Calculated properties

| Compound | Space group | Theory | Electronic DOS in a window of about ±0.2 eV centered on the Fermi energy [states/eV per atom] | avg. Fermi velocity v$_F$ [10⁵ m/s] |
|---|---|---|---|---|
| Zn$_3$Hf | Pm$\bar{3}$m | r2SCAN | 0.576 | 5.191 |